Computed values

monoclinic silicon tetrabromide (C2/c, no. 15), at 8 GPa; mBEEF; electron band mass 1.21 m_0
tetragonal Sr2STe (P4/nmm, no. 129); GGA-PBEsol; electron band mass 0.22 m_0
rhombohedral Ag6AsPS6 (R3, no. 146), at 1 GPa; GGA-PBEsol; electron band mass 0.46 m_0
tetragonal BaSrW2O8 (I-4, no. 82); TPSS (remark: doubtful); electron band mass 3.08 m_0
La3NOS2 (C2/m); r²SCAN; electron band mass 1.02 m_0
ZnY2GeN4 (I-42m); LDA; electron band mass 0.25 m_0
C2H6IP (Pbca); r²SCAN+D3(BJ)-ATM; electron band mass 1.75 m_0
trigonal In2AlN3 (P3m1, no. 156); r²SCAN; electron band mass 0.12 m_0
ilmenite-type magnesium metagermanate, -1% uniaxial strain along [1-100]; HSE; electron band mass 0.35 m_0
monoclinic GeH3BCl5AsSi (P21/m, no. 11), at 1 GPa; rVV10; electron band mass 1.05 m_0
cubic Mg2RuH6 (Fm-3m, no. 225), -1% uniaxial strain along [111]; r²SCAN; electron band mass 0.72 m_0
rhombohedral Se (R-3), at 1.5 GPa; HSE06+D3; electron band mass 0.39 m_0